Calculated properties

r²SCAN+rVV10 gives IrSe$_4$Ta in Pmn2$_1$, no. 31 a layer thickness between outermost nuclei of 3.57 Å, a layer spacing in the crystal of 6.25 Å and a shortest contact between layers of 3.64 Å.
r²SCAN+rVV10 predicts that chromium diselenide (CrSe$_2$) in P6$_3$/mmc, no. 194 has a layer thickness between outermost nuclei of 3.15 Å, a layer spacing in the crystal of 6.43 Å and a shortest contact between layers of 3.78 Å.
r²SCAN+rVV10 gives PtSe$_6$Ta$_2$ in C2/m, no. 12 a layer thickness between outermost nuclei of 3.48 Å, a layer spacing in the crystal of 6.05 Å and a shortest contact between layers of 3.48 Å.
r²SCAN+U+rVV10 predicts that Br$_4$Cl$_3$Cr$_3$S in P3m1, no. 156 has a layer thickness between outermost nuclei of 2.84 Å, a layer strain when freed of 0.0 %, a layer spacing in the crystal of 5.90 Å and a shortest contact between layers of 3.64 Å.
r²SCAN+rVV10 predicts that Ba8Pt3P in R-3m has a layer thickness between outermost nuclei of 3.34 Å, a layer strain when freed of 0.5 %, a layer spacing in the crystal of 7.51 Å and a shortest contact between layers of 4.93 Å.
r²SCAN+rVV10 predicts that AcBrClH in R3m, no. 160 has a layer thickness between outermost nuclei of 3.79 Å, a layer strain when freed of -0.2 %, a layer spacing in the crystal of 6.65 Å and a shortest contact between layers of 3.79 Å.
r²SCAN+rVV10 gives Al$_2$MgS$_2$Se$_2$ in R$\bar{3}$m, no. 166 a layer thickness between outermost nuclei of 9.18 Å, a layer strain when freed of 0.0 %, a layer spacing in the crystal of 12.55 Å and a shortest contact between layers of 4.03 Å.
r²SCAN+U+rVV10 predicts that MgCoCl4 in P2/m has a layer thickness between outermost nuclei of 2.73 Å, a layer strain when freed of 0.0 %, a layer spacing in the crystal of 5.78 Å and a shortest contact between layers of 3.70 Å.
r²SCAN+rVV10 gives AlInSe$_3$ in Cmc2$_1$, no. 36 a layer thickness between outermost nuclei of 7.56 Å, a layer spacing in the crystal of 10.16 Å and a shortest contact between layers of 3.91 Å.
r²SCAN+rVV10 gives AlSiAsSe in P3m1 a layer thickness between outermost nuclei of 4.64 Å, a layer strain when freed of -0.2 %, a layer spacing in the crystal of 8.02 Å and a shortest contact between layers of 4.01 Å.
r²SCAN+rVV10 gives Sr2NiP in R3m a layer thickness between outermost nuclei of 3.92 Å, a layer strain when freed of 0.9 %, a layer spacing in the crystal of 7.98 Å and a shortest contact between layers of 4.56 Å.
r²SCAN+rVV10 gives CuO$_7$Se$_2$V in P2$_1$/c, no. 14 a layer thickness between outermost nuclei of 5.79 Å, a layer spacing in the crystal of 7.72 Å and a shortest contact between layers of 2.86 Å.
r²SCAN+rVV10 predicts that AgBr$_8$Cd$_3$ in C2/m, no. 12 has a layer thickness between outermost nuclei of 3.16 Å, a layer spacing in the crystal of 6.22 Å and a shortest contact between layers of 3.81 Å.
r²SCAN+rVV10 gives BeF$_4$InNa in P2$_1$/m, no. 11 a layer thickness between outermost nuclei of 5.33 Å, a layer spacing in the crystal of 7.50 Å and a shortest contact between layers of 3.56 Å.
r²SCAN+rVV10 gives InSe$_2$ in C2/m, no. 12 a layer thickness between outermost nuclei of 8.07 Å, a layer spacing in the crystal of 11.00 Å and a shortest contact between layers of 3.75 Å.
r²SCAN+rVV10 predicts that C2H2CuN3 in P-1 has a layer thickness between outermost nuclei of 4.01 Å, a layer spacing in the crystal of 5.85 Å and a shortest contact between layers of 2.77 Å.
r²SCAN+rVV10 predicts that Pt$_3$S$_{16}$Ta$_4$ in C2/m, no. 12 has a layer thickness between outermost nuclei of 3.62 Å, a layer spacing in the crystal of 5.88 Å and a shortest contact between layers of 3.35 Å.
r²SCAN+rVV10 predicts that Nb$_2$Se$_3$ in C2/m, no. 12 has a layer thickness between outermost nuclei of 4.70 Å, a layer strain when freed of 0.0 %, a layer spacing in the crystal of 6.70 Å and a shortest contact between layers of 3.60 Å.
r²SCAN+rVV10 predicts that CaLaNi$_2$ in R3m, no. 160 has a layer thickness between outermost nuclei of 3.58 Å, a layer strain when freed of 0.8 %, a layer spacing in the crystal of 7.28 Å and a shortest contact between layers of 4.26 Å.
r²SCAN+rVV10 gives FPbSbSe$_2$ in P4/nmm, no. 129 a layer thickness between outermost nuclei of 11.19 Å, a layer strain when freed of -0.4 %, a layer spacing in the crystal of 14.24 Å and a shortest contact between layers of 3.44 Å.
r²SCAN+rVV10 predicts that Te$_2$V$_3$ in I4/mmm, no. 139 has a layer thickness between outermost nuclei of 5.59 Å, a layer strain when freed of 0.0 %, a layer spacing in the crystal of 8.94 Å and a shortest contact between layers of 4.10 Å.
r²SCAN+rVV10 gives PuTe$_3$ in Cmcm, no. 63 a layer thickness between outermost nuclei of 9.13 Å, a layer spacing in the crystal of 12.82 Å and a shortest contact between layers of 4.30 Å.
r²SCAN+rVV10 gives CrMo$_2$Te$_6$ in C2/m, no. 12 a layer thickness between outermost nuclei of 4.09 Å, a layer spacing in the crystal of 6.49 Å and a shortest contact between layers of 3.74 Å.
r²SCAN+rVV10 gives BrIOPa in R3m, no. 160 a layer thickness between outermost nuclei of 4.53 Å, a layer strain when freed of 0.0 %, a layer spacing in the crystal of 7.84 Å and a shortest contact between layers of 4.00 Å.
r²SCAN+U+rVV10 predicts that Br$_6$MgV$_2$ in C2/m, no. 12 has a layer thickness between outermost nuclei of 3.01 Å, a layer strain when freed of 0.0 %, a layer spacing in the crystal of 6.23 Å and a shortest contact between layers of 3.88 Å.
r²SCAN+rVV10 predicts that Mn$_2$PtTe$_6$ in P$\bar{3}$1m, no. 162 has a layer thickness between outermost nuclei of 3.09 Å, a layer strain when freed of -3.7 %, a layer spacing in the crystal of 5.73 Å and a shortest contact between layers of 3.63 Å.
r²SCAN+rVV10 predicts that MgInF3 in C2/m has a layer thickness between outermost nuclei of 5.90 Å, a layer spacing in the crystal of 8.41 Å and a shortest contact between layers of 3.44 Å.
r²SCAN+rVV10 gives AgGaP$_2$S$_6$ in C2, no. 5 a layer thickness between outermost nuclei of 3.27 Å, a layer strain when freed of 0.0 %, a layer spacing in the crystal of 6.49 Å and a shortest contact between layers of 3.71 Å.
r²SCAN+rVV10 predicts that Nb$_2$PtSe$_6$ in C2/m, no. 12 has a layer thickness between outermost nuclei of 3.90 Å, a layer spacing in the crystal of 6.22 Å and a shortest contact between layers of 3.51 Å.
r²SCAN+rVV10 predicts that thallium(I) bromide (TlBr) in Cmcm, no. 63 has a layer thickness between outermost nuclei of 3.50 Å, a layer spacing in the crystal of 6.11 Å and a shortest contact between layers of 3.63 Å.
r²SCAN+rVV10 predicts that CuFeMnTe$_3$ in P2$_1$/m, no. 11 has a layer thickness between outermost nuclei of 3.84 Å, a layer spacing in the crystal of 6.86 Å and a shortest contact between layers of 3.88 Å.
r²SCAN+rVV10 gives ordered TaSe$_{1.5}$S$_{0.5}$ in P$\bar{1}$, no. 2 a layer thickness between outermost nuclei of 3.31 Å, a layer strain when freed of 0.2 %, a layer spacing in the crystal of 6.37 Å and a shortest contact between layers of 3.65 Å.